Simulation summary

Within r2SCAN+rVV10, a single gold atom on the (0001) face of cobalt (remark: this method missed its lab check on metal adatoms) is found to have an adsorption energy referenced to the isolated gas-phase atom (negative if bound) of -3.606 eV.

Within RPBE, a single Mo adatom on two layers of pseudomorphic Co on Cu(111) (remark: the same calculation in r2SCAN+rVV10 missed its lab check on metal adatoms; the added element's arrangement is assumed) is found to have an adsorption energy referenced to the isolated gas-phase atom (negative if bound) of -3.522 eV.

Within RPBE, a single chlorine atom on the (110) face of molybdenum (remark: not checked against measurements) is found to have an adsorption energy referenced to the isolated gas-phase atom (negative if bound) of -3.868 eV.

Within r2SCAN+rVV10, a single Cu adatom on W(110) with Ti in a quarter of its top layer (remark: this method missed its lab check on metal adatoms; the added element's arrangement is assumed) is found to have an adsorption energy referenced to the isolated gas-phase atom (negative if bound) of -4.012 eV.

Within RPBE, a single Al adatom on Al(100) (remark: the same calculation in r2SCAN+rVV10 missed its lab check on metal adatoms) is found to have an adsorption energy referenced to the isolated gas-phase atom (negative if bound) of -2.803 eV.

a single boron atom on the (111) face of silver was studied in r2SCAN+rVV10 (remark: not checked against measurements), where its adsorption energy referenced to the isolated gas-phase atom (negative if bound) equals -3.119 eV.

the Cu adatom on pseudomorphic 2 ML Ti/Ta(110) was studied in r2SCAN+rVV10 (remark: this method missed its lab check on metal adatoms; the added element's arrangement is assumed), where its adsorption energy referenced to the isolated gas-phase atom (negative if bound) equals -3.802 eV.

Within RPBE, a single Co adatom on one layer of pseudomorphic Al on Ru(0001) (remark: the same calculation in r2SCAN+rVV10 missed its lab check on metal adatoms; functionals disagree on its spin; the added element's arrangement is assumed) is found to have an adsorption energy referenced to the isolated gas-phase atom (negative if bound) of -3.254 eV.

a single Pt adatom on monolayer MoS2 was studied in GGA-PBEsol (remark: the same calculation in r2SCAN+rVV10 missed its lab check on metal adatoms), where its adsorption energy referenced to the isolated gas-phase atom (negative if bound) equals -3.607 eV.

a single Mo adatom on 3% biaxially tensile-strained Rh(111) was studied in r2SCAN+rVV10 (remark: this method missed its lab check on metal adatoms; the slab's magnetism may be an artefact), where its adsorption energy referenced to the isolated gas-phase atom (negative if bound) equals -4.854 eV.

Within GGA-PBEsol, a single Ir adatom on bare InP(110) (remark: the same calculation in r2SCAN+rVV10 missed its lab check on metal adatoms; the adatom is metastable, as it's lower once it enters or rearranges the surface; it lies within the top layers, so is no ordinary adatom) is found to have an adsorption energy referenced to the isolated gas-phase atom (negative if bound) of -6.233 eV.

a single Ru adatom on Nb(100) was studied in RPBE (remark: the same calculation in r2SCAN+rVV10 missed its lab check on metal adatoms), where its adsorption energy referenced to the isolated gas-phase atom (negative if bound) equals -6.886 eV.

Within rev-vdW-DF2, an isolated W atom on TiN(111) capped with a complete layer of O on the lattice sites of the next N layer (remark: the same calculation in r2SCAN+rVV10 missed its lab check on metal adatoms; an idealized termination) is found to have an adsorption energy referenced to the isolated gas-phase atom (negative if bound) of -4.766 eV.

a single Ru adatom on 3% biaxially tensile-strained Ir(111) was studied in GGA-PBEsol (remark: the same calculation in r2SCAN+rVV10 missed its lab check on metal adatoms; functionals disagree on its spin), where its adsorption energy referenced to the isolated gas-phase atom (negative if bound) equals -6.264 eV.

a single Co adatom on bare CoSi2(111), ending in a Si-Co-Si trilayer was studied in r2SCAN+rVV10 (remark: this method missed its lab check on metal adatoms), where its adsorption energy referenced to the isolated gas-phase atom (negative if bound) equals -5.519 eV.

a single Ge atom adsorbed on graphene was studied in r2SCAN+rVV10 (remark: not checked against measurements), where its adsorption energy referenced to the isolated gas-phase atom (negative if bound) equals -0.499 eV.